DFT results

According to N12, Sr2In3Bi2(110) (C2/m) (14.2 Å thick layer) has a density of states within about 0.2 eV of the Fermi energy of 0.426 states/eV per atom.
According to DFT-HSE06, BaIn4Sb2(010) (C2/m) (7.6 Å thick layer) has a calculated Eg of 0.00 eV.
At the DFT-PBEsol level, MgSc2Pd4Sn (R-3m) shows a bulk elastic modulus of 128 GPa.
According to AM05, an isolated sheet of NiCuS4 has a vacuum work function of 5.03 eV.